Calculated properties

monoclinic HfO2 (No. 14), Cr substitutional on Hf, total magnetic moment 3 μB for q = -1 and 4 μB for q = -2
functional: DD-r²SCAN
mass-weighted displacement ΔQ between the charge states (-1/-2): 5.92 amu^½ Å
largest displacement of an atom between the charge states (-1/-2): 0.62 Å

low quartz (SiO2), Mg substitutional on Si, total magnetic moment 0 μB for q = 0 and 1 μB for q = -1
functional: DD-r²SCAN
remark: it has rearranged away from the named sites
mass-weighted displacement ΔQ between the charge states (0/-1): 13.73 amu^½ Å
largest displacement of an atom between the charge states (0/-1): 1.39 Å

wurtzite GaN (No. 186), Ru substitutional on Ga, total magnetic moment 0 μB for q = +1 and 1 μB for q = 0
functional: DD-r²SCAN
mass-weighted displacement ΔQ between the charge states (+1/0): 1.49 amu^½ Å
largest displacement of an atom between the charge states (+1/0): 0.14 Å

beta-Si3N4 (No. 176), native Si interstitial, total magnetic moment 1 μB for q = +1 and 0 μB for q = 0
functional: DFT-HSE06
remark: the spin is unsure
mass-weighted displacement ΔQ between the charge states (+1/0): 3.31 amu^½ Å
largest displacement of an atom between the charge states (+1/0): 0.44 Å

4H-SiC, Au substitutional on Si, h configuration on the Si sublattice, M(q = +1) = 2 μ_B, M(q = 0) = 3 μ_B
functional: DFT-HSE06
mass-weighted displacement ΔQ between the charge states (+1/0): 0.63 amu^½ Å
largest displacement of an atom between the charge states (+1/0): 0.05 Å

diamond cubic Si (Fd-3m), S on Si's site, net spin 0 μB at charge +2 and 1 μB at charge +1
functional: DFT-r2SCAN
mass-weighted displacement ΔQ between the charge states (+2/+1): 0.41 amu^½ Å
largest displacement of an atom between the charge states (+2/+1): 0.02 Å

zinc-blende Si0.5Ge0.5 (No. 216), Ta substitutional on Si, chemically ordered alloy, total spin moment of 0 μ_B in the +1 charge state and 1 μ_B in the 0 charge state, with the +1 state in a metastable geometry
functional: DD-r²SCAN
mass-weighted displacement ΔQ between the charge states (+1/0): 0.80 amu^½ Å
largest displacement of an atom between the charge states (+1/0): 0.03 Å